First-principles data

Q: What does HSE06+D3(BJ) give for Bi2S2Se [R3m]?
A: The CBM effective mass is 0.19 m_0.